Calculated properties

We ran LDA on LaS2 (space group C2/m) (on the lattice of LaSe2) and found that its calculated electronic band gap is 1.80 eV. When CuBa4NaC2O10 (space group No. 121) (under 12 GPa pressure) is calculated with HSE06, the calculated electronic band gap is 3.16 eV.